Computed values

rock-salt SnSb (Fm3̄m), Bi_Sn center, sublattice concentration 1/16 / TPSS / electronic DOS in a window of about ±0.4 eV centered on the Fermi energy: 0.486 states/eV per atom
Li2ClF (P4/mmm), (110) surface, 11.9 Å film / r2SCAN+D3(BJ) (remark: doubtful: the cells may differ in a second way, such as a distortion that only some of them made, so their differences needn't come from the stated change) / valence band maximum below the vacuum level: 7.86 eV
orthorhombic Pb₄S₃Se (Pmmm) / SevenNet-0 (machine-learned potential) / K0: 48 GPa
Fe3Ge (Pm-3m), neutral Ge vacancy, 32-atom cell / GGA-PBEsol / average outward movement of the atoms coordinating the defect site: -0.053 Å / largest displacement of a host atom: 0.053 Å